OH-covered SiO2 (101) surface (α-cristobalite model) with 4.9 (Si-O)3Si-OH groups per nm², etch step (*O)3SiF + HF(g) → (*O)2SiF2 + *OH (HF breaking the Si-O back bond), 1.63 nm^2 surface supercell by HSE06-D3(BJ)//r2SCAN+rVV10 (remark: r2SCAN+rVV10 missed its lab check on barriers) → intrinsic activation energy (relative to the adsorbed reactant) 1.61 eV, apparent activation barrier relative to the separated reactants 0.99 eV, transition-state energy relative to the final state, E_TS − E_FS 0.76 eV
otherwise Br-passivated Si(001)-2×1 surface, reaction Ge2H6(g) → GeH3* + GeH3* (dissociative adsorption) at the two atoms of one dimer (bare Si and bare Si), periodic surface cell, 2.36 nm² by HSE06-D3(BJ)//r2SCAN+rVV10 with a ωB97M-V cluster correction (remark: r2SCAN+rVV10 missed its lab check on barriers; a lower path may exist) → activation barrier from the adsorbed state 0.58 eV, relative energy of the transition state (zero = separated reactants) -0.26 eV, reverse barrier height E_b,rev 2.41 eV, overall kinetic barrier (largest cumulative energy climb between any state and a later one) 0.58 eV